Simulation summary

Within DFT-HSE06, FrGa3 [I-4m2] is found to have a theoretical band gap of 0.4 eV.

Within DFT-r2SCAN, AlF6Na2Tl [R3] is found to have a volume of 14 Å³/atom.

SrCuP2 [Cmcm] was studied in DFT-r2SCAN, where its interband ε2 (3 eV) equals 8.1 and its interband ε2 (5 eV) equals 8.9.

Within DFT-r2SCAN, CaO6SbTa [P-31c] is found to have an electron mass (in the ab plane) of 0.61 m_e and an electron mass (along c) of 15 m_e.

Within DFT-r2SCAN, eta-N3Ta2 is found to have a reflectance (450 nm) of 37 %, a reflectance (550 nm) of 35 %, a reflectance (633 nm) of 34 % and a reflectance (650 nm) of 35 %.

Within DFT-r2SCAN, Cr4O2SSe [Pm] is found to have a largest spin moment within a sphere of 3.06 μB.

Within GW (G0W0@r2SCAN), H6K2O6Sn [R-3] is found to have a theoretical band gap of 7.2 eV.

Within DFT-r2SCAN, IrPt3 [R-3m] is found to have a bulk modulus of 296 GPa.